Computed values

Compound & Space group & Case & lab value & Method & Remark & Result \\
\hline
B₂CSe & I4̄2d & with the lattice vectors of B₂CS & - & r²SCAN & without LO-TO splitting & highest zone-center phonon frequency 1109 cm⁻¹ \\
Cl₆CsGaSn & P312 & - & - & PBEsol & - & shear modulus (Hill average) 3.02 GPa; Young's modulus (Hill average) 8.49 GPa; elastic constant C11 24.26 GPa; elastic constant C12 20.69 GPa; elastic constant C13 10.13 GPa \\
ordered Na₂AuP₀.₅As₀.₅ & Amm2 & - & - & r²SCAN & - & lowest optical phonon at the zone centre (negative if imaginary) 47.57 cm⁻¹ \\
Br₂Cl₄Cs₂Se & I4/mmm & +3% isotropic strain within the (001) plane & - & r²SCAN & - & lattice constant a 7.797 Å; lattice constant c 9.971 Å; density 3.542 g/cm³; mean distance to the nearest neighbour 2.755 Å; shortest distance from Cl to its first shell of neighbours 2.432 Å; longest distance from Cl to its first shell of neighbours 2.432 Å \\
FeGeMn₂ & P4/mmm & - & - & LDA & - & net magnetic moment 1.39 μB per atom \\
trisodium orthovanadate & I4̄2m & - & - & HSE06 & - & computed smallest direct gap 5.763 eV \\
AsAuCa & P6₃mc & - & - & r²SCAN & doubtful: it includes the strain energy of another functional's geometry & formation energy -0.98 eV per atom \\
Ba2Ti3O8 & C2/m & - & - & PBEsol & - & formation energy -3.14 eV per atom \\
Pb2Zn2STe3 & Pm & - & - & LDA & - & bulk modulus 45 GPa \\
ordered Mg₀.₇₅Hg₀.₂₅S & P4̄3m & - & - & LDA & without LO-TO splitting & highest zone-center phonon frequency 362 cm⁻¹ \\
ordered TiPdCuIn₀.₅Al₀.₅ & P4̄m2 & - & - & optB88-vdW & doubtful: it includes the strain energy of another functional's geometry & formation energy -0.45 eV per atom \\
AgBa₂I₆Tl & R3 & - & - & r2SCAN+D4 & - & volume 46.1 Å³ per atom \\
NaTe & C2/m & - & - & HSE06 & - & mean distance from the Te site to its first shell of neighbours 2.774 Å \\
Al₂As₂InP & I4̄m2 & - & - & PET-MAD-S 1.6 (machine-learned potential) & - & volume 23.8 Å³ per atom \\
Al₄AsN₂P & I4̄ & - & - & CHGNet 0.3.0 (machine-learned potential) & - & highest zone-centre vibration of the computed cell 458.9 cm⁻¹ \\
ordered In₀.₈Al₀.₂As₀.₄Sb₀.₆ & Cm & - & - & r²SCAN & doubtful: the gap is so narrow that the bands may be inverted & mean electron effective mass 0.02 electron masses \\
KPb₂RbS₃ & Cm & - & - & PBEsol & - & mean electron effective mass 0.74 electron masses \\
lautite (CuAsS) & Pnma & - & - & r²SCAN & without LO-TO splitting & highest zone-center phonon frequency 371 cm⁻¹ \\
F₂N₂Zn & C2/m & - & - & PBEsol+D3 & doubtful: the cell isn't fully relaxed & mean electron effective mass 0.79 electron masses \\
Sc3CoAl3Si2 & P-62m & - & - & PBEsol+DMFT & - & largest lasting moment of a d shell in the paramagnet 0.061 μB; largest instantaneous moment of a d shell 1.376 μB; mass enhancement of the quasiparticles 1.072 \\
I₂KTl & R3m & with the lattice vectors of RbTlI₂ & - & HSE06 & - & computed smallest direct gap 3.662 eV \\
C₃TaZr₂ & Immm & - & - & r2SCAN+D3(BJ)-ATM & - & density of states within about 0.2 eV of the Fermi level 0.225 states/eV per atom; Drude plasma energy (mean over directions) 5.564 eV; resistivity times mean free path, ρλ (mean over directions) 12.71 10⁻¹⁶ Ω m² \\
GeTa₅ & Cmmm & - & - & r²SCAN & without LO-TO splitting & highest zone-center phonon frequency 202 cm⁻¹ \\
N₂Sc₃ & P3̄m1 & - & - & optB88-vdW & - & density of states within about 0.2 eV of the Fermi level 0.327 states/eV per atom \\
O₇Sc₂Ti₂ & C2/m & - & - & r²SCAN & - & shear modulus (Hill average) 51.98 GPa; Young's modulus (Hill average) 139.5 GPa; highest zone-centre vibration of the computed cell 885.2 cm⁻¹; Poisson's ratio (Hill average) 0.342; longitudinal speed of sound in a polycrystal 7.963 km/s; transverse speed of sound in a polycrystal 3.905 km/s \\
PdGa2 & I4/mcm & - & - & HSE06 & without LO-TO splitting & highest zone-center phonon frequency 243 cm⁻¹ \\
Pd₅Ta & C2/m & - & - & r²SCAN & - & mean distance from the Pd site to its 12 nearest neighbours 2.780 Å \\
BaMoBiO6 & P312 & on the lattice of BaMoSbO6 & - & HSE06 & - & lowest optical phonon at the zone centre (negative if imaginary) 36.08 cm⁻¹ \\
LiNiRhTa & I4̄m2 & with the lattice vectors of TaRhNiCu & - & PBEsol & - & density of states within about 0.2 eV of the Fermi level 0.550 states/eV per atom; mean Fermi velocity 4.224 10⁵ m/s; largest spin moment on one atom 0.000 μB \\
PbZrP2O8 & P-3m1 & - & - & PBEsol & doubtful & mean electron effective mass 1.04 electron masses \\
Br₆CdLi₂Sn & R3 & +1.5% isotropic strain within the (101̄0) plane & - & HSE06 & without LO-TO splitting & highest zone-center phonon frequency 214 cm⁻¹ \\
InBi & P4/nmm & - & a = 5.015, c = 4.781 Å & PBEsol & - & lattice constant a 4.896 Å; lattice constant c 4.871 Å; density 9.210 g/cm³; mean distance to the nearest neighbour 3.130 Å; shortest distance from In to its first shell of neighbours 3.130 Å; longest distance from In to its first shell of neighbours 3.811 Å \\